Computed values

## AlHCp adsorbed on Al-terminated RuAl(100)
rev-vdW-DF2 results
minimum bond length from adsorbed-species aluminum to surface ruthenium: 2.42 Å
d_min(Al_ads-Al_surf): 2.55 Å
minimum bond length from adsorbed-species hydrogen to surface aluminum: 1.79 Å
Al-C bond length of the adsorbed species: 2.18 Å
maximum C–C bond distance in the adsorbate: 1.46 Å
Al-H bond length of the adsorbed species: 1.76 Å

## AlMe2Cl on the (0001) face of bare Ru, coverage 0.99 per nm², intact
rev-vdW-DF2 results
remark: at best metastable, as a reacted form is lower in r2SCAN+rVV10
min. d(Al–Ru), adsorbate Al to surface Ru: 2.53 Å